Simulation summary

Compound	System	Theory	Remark	log10 of the first-order rate constant in s⁻¹ for barrier crossing from the adsorbed state at 100 °C	log10 of the first-order rate constant in s⁻¹ for barrier crossing from the adsorbed state at 200 °C	log10 of the first-order rate constant in s⁻¹ for barrier crossing from the adsorbed state at 300 °C	log10 of the first-order rate constant in s⁻¹ for barrier crossing from the adsorbed state at 400 °C
a-SiO2 (4.1 OH/nm²)	reaction O-H* + SiMe(NMe2)3 → O-SiMe(NMe2)2* + HNMe2 (first ligand exchange), periodic cell with a 1.45 nm² cross section	transition-state theory on rev-vdW-DF2//r2SCAN+rVV10	r2SCAN+rVV10 missed its lab check on barriers; one patch of a glass that a learned potential made	1.1	3.6	5.2	6.4